{"formula": "VZrSe4", "case": "two-dimensional crystal, under an in-plane biaxial strain of +1.2%", "xc": "revPBE", "work function φ [eV]": 5.5}
{"formula": "TaWS4", "case": "two-dimensional crystal, uniaxial strain of +0.75% in the sheet plane, transverse to the shortest primitive vector", "xc": "DFT (PBEsol)", "work function φ [eV]": 5.9}
{"formula": "GeGa2Te4", "case": "two-dimensional crystal, constrained to the GeSb2Te4 lattice", "xc": "DFT (PBE)", "remark": "doubtful", "work function φ [eV]": 5.1}
{"formula": "ZrSnSSe3", "case": "sheet, +3.6% uniaxial strain along a shortest lattice vector, other dimensions held", "xc": "DFT (PBE)", "remark": "doubtful", "work function φ [eV]": 6.1}
{"formula": "TiOCl", "case": "sheet, on the lattice of VOCl", "xc": "DFT (PBE)", "work function φ [eV]": 5.0}
{"formula": "VNbS4", "case": "two-dimensional crystal", "xc": "DFT (r2SCAN)", "work function φ [eV]": 6.1}
{"formula": "PbGeAs2", "case": "two-dimensional crystal, constrained to the PbSiAs2 lattice", "xc": "DFT (PBEsol)", "remark": "doubtful", "work function φ [eV]": 3.9}
{"formula": "Mo2ReS3Se3", "case": "two-dimensional crystal, under an in-plane biaxial strain of +0.75%", "xc": "r2SCAN+rVV10", "remark": "doubtful", "work function φ [eV]": 4.3}
{"formula": "Nb3Se2S4", "case": "two-dimensional crystal", "xc": "DFT (PBE)", "work function φ [eV]": 5.9}
{"formula": "Hf2TaS2Se4", "case": "two-dimensional crystal", "xc": "DFT (PBE)", "work function φ [eV]": 5.0}
{"formula": "Sn3S4Se2", "case": "sheet, on the lattice of Mo3S4Se2", "xc": "DFT (PBE)", "remark": "doubtful", "work function φ [eV]": 5.1}
{"formula": "NbSe2", "case": "sheet, +0.5% biaxial strain in its plane", "xc": "DFT (PBE)", "work function φ [eV]": 5.6}
{"formula": "SnSSe", "case": "two-dimensional crystal, constrained to the WSSe lattice", "xc": "revPBE", "remark": "doubtful", "work function φ [eV]": 5.4}
{"formula": "CuAlAsI", "case": "two-dimensional crystal", "xc": "PBE+D3(BJ)", "remark": "doubtful", "work function φ [eV]": 4.2}
{"formula": "TaMoS4", "case": "sheet, on the lattice of TaMoSe4", "xc": "DFT (PBE)", "work function φ [eV]": 6.1}
{"formula": "NiPS4", "case": "sheet", "xc": "DFT (PBE)", "work function φ [eV]": 5.1}
{"formula": "CuSe", "case": "two-dimensional crystal", "xc": "HSEsol", "remark": "doubtful: this k-mesh is coarse for a metal", "work function φ [eV]": 6.2}
{"formula": "PbSnSe2Te", "case": "sheet", "xc": "DFT-LDA", "remark": "doubtful", "work function φ [eV]": 6.0}
{"formula": "MoTe2", "case": "two-dimensional crystal, under an in-plane biaxial strain of +1.5%", "xc": "BLYP", "work function φ [eV]": 4.6}
{"formula": "HfZrNb2Se8", "case": "two-dimensional crystal", "xc": "DFT-LDA", "work function φ [eV]": 5.3}
{"formula": "C", "case": "two-dimensional crystal, uniaxial strain of -1% in the sheet plane, transverse to the shortest primitive vector", "xc": "hybrid DFT (HSE06)", "remark": "doubtful", "work function φ [eV]": 4.3}
{"formula": "WReS3Se", "case": "two-dimensional crystal", "xc": "DFT (PBEsol)", "remark": "doubtful", "work function φ [eV]": 4.4}
{"formula": "Sc2C2IBr", "case": "two-dimensional crystal", "xc": "DFT (PBEsol)", "remark": "doubtful", "work function φ [eV]": 4.9}
{"formula": "RuPd4AlI2", "case": "two-dimensional crystal, under an in-plane biaxial strain of +3%", "xc": "rSCAN", "work function φ [eV]": 5.0}